At the rev-vdW-DF2 level, the band of the Si-O stretch of OH bonded to Si (mixed with the motion of the slab's own bonds; 4 modes per cell) at the reacting site before the step O-H* + Hf(NEtMe)4 → O-Hf(NEtMe)3* + HNEtMe on amorphous SiO2 with 4.1 OH per nm² (1.5 nm² cell) (remark: one small patch, and a learned potential made the glass) shows a d_avg of the bonds involved in the stretching mode of 1.633 angstrom.
According to r2SCAN ΔSCF on r2SCAN+rVV10 geometries, an N atom (bonded to N and C, and to Cu of the surface) of intact adsorbed benzotriazole on bare Cu(111) slab (coverage 1.14 per nm²) (remark: not checked against measurements) has a core-level N 1s binding-energy shift (relative to N bonded to N and C in gaseous benzotriazole, after adding the adsorbate-free surface's work function) of -0.90 eV, an initial-state part of the N 1s shift (relative to N bonded to N and C in gaseous benzotriazole, after adding the adsorbate-free surface's work function) of 2.56 eV and a final-state (screening) part of the N 1s shift (relative to N bonded to N and C in gaseous benzotriazole, after adding the adsorbate-free surface's work function) of -3.46 eV.
According to HSE06 on r2SCAN geometries, an In atom (bonded to 6 O; 3.38 Å from the defect) at an O vacancy holding two H (charge 0; as two H on metals; the missing O was bonded to 1 In and 3 Zn; nearest metals Zn at 1.9 Å, Zn at 2.1 Å, In at 2.1 Å, Zn at 2.8 Å and Zn at 3.3 Å) in amorphous indium gallium zinc oxide with an atomic ratio of In:Ga:Zn = 3:1:1 (remark: such values missed their lab check, which had only other elements; a learned potential made the glass) has a ¹¹⁵In C_Q of 183 MHz.
At the rev-vdW-DF2//r2SCAN+rVV10 level, the reaction HfCp(NMe2)3 → Hf(C5H5)(NMe2)2* + NMe2* (dissociative adsorption) on bare Si(100), with buckled dimers (p(2×2)) (1.18 nm² cell) (remark: not checked against measurements) shows a reaction energy from separated reactants to product of -2.58 eV and a reaction energy ΔE, separated reactants → product, at the most favorable site found of -3.46 eV.
According to r2SCAN-D4//ωB97X-D3(BJ), electron ionization of gaseous NbI with loss of a neutral iodine atom to leave Nb⁺ + 2e⁻ (remark: not checked against measurements; includes a large, rough spin-orbit shift; an atom's spin-orbit lowering may be too small) has a thermochemical threshold Eth(0 K) of 10.24 eV.
According to r2SCAN+rVV10, an unsupported 12-cation-layer (101) slab cleaved from ferroelectric o-Hf0.5Zr0.5O2 (Pca21) (polar axis c, Hf and Zr in alternate planes, with 1 × (OH⁻ added on the positive face and H⁺ added on the negative face) per 37 Å² cell) (remark: not checked against measurements; sensitive to the arrangement of H; the k-mesh can miss a band edge) has an ionization energy at the positive polar face of 6.27 eV, an ionization potential of the negatively polarized surface of 5.84 eV, an electron affinity (positive polarization face) of 2.15 eV, a depth of the conduction band minimum below the vacuum level of the negative polar face of 1.73 eV and a calculated Eg (counting any surface states) of 4.11 eV.
At the transition-state theory on rev-vdW-DF2//r2SCAN+rVV10 level, the etch step *OH + *OH → *O + H2O(g) (H2O forming from OH and a neighbouring OH; once the site has reacted with 2 HCl) on unmodified α-Al2O3(0001) surface (1.37 nm² cell) (remark: not checked against measurements; the initial surface may have a lower form; the products lie above the transition state) shows a base-10 logarithm of the rate constant over the barrier, in s⁻¹, at 25 °C of -9.7, a base-10 logarithm of the rate constant over the barrier, in s⁻¹, at 250 °C of 0.4 and a base-10 logarithm of the rate constant over the barrier, in s⁻¹, at 600 °C of 5.7.
At the PBE0-D3(BJ)/SMD//B3LYP-D4 level, the aqueous oxidation of the Si-H bond of Si-H on the dimer of a nine-atom cage cut from Si(100) and capped with H (a cluster model of silicon) by H2O2 (3 further explicit waters, etchant at 1 mol/L, multistep oxidation) (remark: this method missed its lab check) shows an overall free-energy barrier ΔG‡ (25 °C, largest climb from the reactants or any earlier minimum) of 126.0 kJ/mol and a log10 k (Eyring, per bond, k in s⁻¹, 25 °C, 1 M etchant) of -9.3.